Within r2SCAN meta-GGA, Sr2HgI4 (#166) is found to have a hole eff. mass (directional harmonic avg.) of 0.958 mₑ.
Ba3HfSnPbO9 (#156) was studied in DFT-LDA (remark: doubtful), where its hole eff. mass (directional harmonic avg.) equals 1.120 mₑ.
Within DFT (PBEsol), Cd4Zn2Se3STe2 (#5) is found to have a hole eff. mass (directional harmonic avg.) of 0.147 mₑ, an arithmetic mean of the Voigt and Reuss shear moduli of 18.12 GPa, a Young's modulus (Voigt–Reuss–Hill average) of 48.76 GPa, an ω_max(Γ) of the simulation cell of 263.1 cm-1, an E_mix (ref. Cd2ZnS2Te and Cd2ZnSe2Te, both Imm2) of 1.291 meV/atom and a Voigt-Reuss-Hill Poisson ratio ν_VRH of 0.346.
Within GAM, CsSbSTe (#160) is found to have a hole eff. mass (directional harmonic avg.) of 0.771 mₑ.
Within r2SCAN meta-GGA, Al3BP2As2 (Pmm2) is found to have a hole eff. mass (directional harmonic avg.) of 0.318 mₑ, an arithmetic mean of the Voigt and Reuss shear moduli of 56.63 GPa, a Young's modulus (Voigt–Reuss–Hill average) of 141.3 GPa, a Voigt-Reuss-Hill Poisson ratio ν_VRH of 0.247 and an empirically estimated Vickers hardness of 8.551 GPa.
Within DFT-LDA, BaZn2MgSi2O8 (P-3) (remark: doubtful) is found to have a hole eff. mass (directional harmonic avg.) of 2.658 mₑ.
Within r2SCAN meta-GGA, ordered Al0.75Ga0.25P0.25As0.25Sb0.5 (#38) is found to have a hole eff. mass (directional harmonic avg.) of 0.203 mₑ, an ω_max(Γ) of the simulation cell of 381.0 cm-1 and an E_mix (ref. Ga4PAsSb2 and Al4PAsSb2, both Amm2) of 6.663 meV/atom.
Na3Cu2AuC6 (#12) was studied in r2SCAN meta-GGA, where its hole eff. mass (directional harmonic avg.) equals 1.383 mₑ and its ω_max(Γ) of the simulation cell equals 2013 cm-1.
Within r2SCAN meta-GGA, ZrPbO4 (#65) is found to have a hole eff. mass (directional harmonic avg.) of 1.863 mₑ.
NaHClBr (Cm) was studied in AM05, where its hole eff. mass (directional harmonic avg.) equals 2.184 mₑ.
Within TASK, Cd4Al2PNO4 (Cm) is found to have a hole eff. mass (directional harmonic avg.) of 0.943 mₑ.
Within LDA (VWN), Rb2LuInI6 (Fm-3m) is found to have a hole eff. mass (directional harmonic avg.) of 0.481 mₑ.